Calculated properties

crystal & symmetry & theory & remark & result \\
\hline
La$_{2}$PtAu$_{3}$ & Pmm2, #25 & r²SCAN & elastically unstable & elastic constant (C11) 95.8 GPa; elastic constant (C12) 69.2 GPa; elastic constant (C13) 42.5 GPa; elastic constant (C22) 137 GPa; elastic constant (C23) 120 GPa; elastic constant (C33) 146 GPa \\
cubic Laves phase CaNi$_{2}$ & - & r²SCAN & - & colour CIELAB (L*) 80; colour CIELAB (a*) -2; colour CIELAB (b*) 12; colour CIELAB (C*) 12 \\